Calculated properties

DFT (r2SCAN) predicts that NiCoGe4 (R-3m) (at 7.5 GPa) has an atomic volume of 14.1 Å^3/atom. r2SCAN+D3(BJ) gives Zn2SiGeSe6 (R3) (+1.5% uniaxial strain along [0001]) (remark: without LO-TO splitting) a top zone-centre optical mode of 361 cm^-1. DFT-LDA gives LuMgNO (P4/mmm) a θD^el of 595.2 K. DFT (r2SCAN) predicts that IrLiK2Cl6 (I4/m) has a bulk modulus B of 28 GPa.